{"formula": "Nb7S9", "sg": "R3", "xc": "r2SCAN+rVV10", "mean Li half-cell voltage on discharge to 0.05 V [V]": 1.12, "specific capacity for lithium down to 0.05 V [mAh/g]": 514, "ΔV/V0 after Li uptake to a lower cutoff of 0.05 V [%]": 94}
{"formula": "Cu4FeS4", "sg": "I-42m", "xc": "DFT (r2SCAN)", "mean Li half-cell voltage on discharge to 0.05 V [V]": 1.49, "specific capacity for lithium down to 0.05 V [mAh/g]": 612, "ΔV/V0 after Li uptake to a lower cutoff of 0.05 V [%]": 84}